1. reaction Ru(C2H5)* + O* → Ru(C2H4)* + OH* on the Ru(10-11) surface: r²SCAN+rVV10//rev-vdW-DF2 (remark: the same calculation in rev-vdW-DF2 missed its lab check) activation barrier from the separately adsorbed reactants 0.98 eV
2. reaction Ir(Me-amd)(CO)2* + O* → Ir(CH3NC(CH3)NCH2)(CO)2* + OH* on Ir(111), Me-amd: N,N'-dimethylacetamidinate: optB88-vdW//rev-vdW-DF2 (remark: the same calculation in rev-vdW-DF2 missed its lab check) activation barrier from the separately adsorbed reactants 1.30 eV